Formula  System  Theory  Distance from the Ni atom to its nearest neighbour, S (charge 0) [Å]  Displacement of the Ni atom from the lattice site (charge 0) [Å]  Distance from the Ni atom to its nearest neighbour, S (charge -1) [Å]  Displacement of the Ni atom from the lattice site (charge -1) [Å]  Distance from the Ni atom to its nearest neighbour, S (charge -2) [Å]  Displacement of the Ni atom from the lattice site (charge -2) [Å]
CdI2-type hafnium disulfide  substitutional nickel impurity at the hafnium site  r²SCAN+rVV10  2.33  0.00  2.33  0.00  2.47  0.00